At the r2SCAN meta-GGA level, the (11-20) surface of YAlO3 (R-3c) (5.3 Å film) shows an ionization energy of 6.62 eV.

At the WC level, the (100) surface of WP (I41md) (8.0 Å film) shows a calculated E$_g$ of 0.00 eV. Experiment gives bulk WP (B31, Pnma) a band gap of 0 eV (a metal, no gap).

At the DFT (PBE) level, a 2D sheet of monoclinic ZrPtSb$_2$Br$_2$ (Pm, monoclinic) (1-layer slab) (remark: doubtful: the cells may differ in a second way, such as a distortion that only some of them made, so their differences needn't come from the stated change) shows a vacuum work function of 4.76 eV.

According to DFT (PBE), orthorhombic VWN$_2$ (Imm2, orthorhombic) has an enthalpy of formation of -0.75 eV atom⁻¹.

According to DFT-LDA, monoclinic Mo$_4$S$_5$Te$_3$ (Pm, monoclinic) has a cell volume per atom of 19.9 Å³/atom.

According to DFT (PBE), the (010) facet of monoclinic Bi$_2$Sb$_2$Se$_3$Te$_3$ (Cm, monoclinic) (d$_{slab}$ = 8.4 Å) has an ionization energy of 4.94 eV.

At the HSE06@PBE level, the (11$\bar{2}$0) facet of trigonal GaAlN$_2$ (P3m1, trigonal) (d$_{slab}$ = 4.7 Å) shows an ionization energy of 6.32 eV.

According to PBE+D3(BJ), the point defect Si$_\text{As}$ (site 1 of 5) in monoclinic Ga$_2$Al$_4$PAs$_5$ (Cm, monoclinic) (substitution level 1/15) (remark: doubtful: it includes the strain energy of another functional's geometry) has a ΔE$_{sub}$ of 1.86 eV.

According to rev-vdW-DF2, a 2D sheet of monoclinic Sn$_2$PtSSe$_5$ (Cm, monoclinic) (2 layers thick) has a calculated minimum direct energy gap of 0.937 eV.

According to PBE+D3(BJ), a 2D sheet of monoclinic GeSSe (P2$_1$/m, monoclinic) (2 layers thick) has an electronic density of states near the Fermi level (within about 0.2 eV) of 0.122 states/eV per atom.

According to optB88-vdW, the (001) surface of C54 TiGe2 (Fddd) (13.1 Å film) has a vacuum work function of 4.13 eV.

At the DFT (PBEsol) level, the (10$\bar{1}$0) facet of hexagonal Hf$_2$S (P6$_3$/mmc, hexagonal) (d$_{slab}$ = 5.8 Å) shows a surface energy σ of 2.22 J m⁻².

According to revPBE, the (11-20) surface of RhCo (P-6m2) (4.0 Å film) has a net spin moment of 1.47 μB per atom.

At the PBE+D3(BJ) level, a sheet of SnSTe (Pm) (1 layer) shows a mean NN distance of 2.724 Å, a z$_{max}$ − z$_{min}$ of the atomic positions of 9.744 Å, an a-axis lattice constant of 3.835 Å and a lattice constant b of 6.726 Å.

At the DFT (PBE) level, monoclinic ScNbO$_4$ (C2/c, monoclinic) shows a bulk modulus K of 146 GPa.

At the DFT-LDA level, monoclinic Ga$_3$Al$_3$AsSb$_5$ (Cm, monoclinic) shows an average distance d$_{avg}$ from Al to the 4 nearest atoms of 2.608 Å.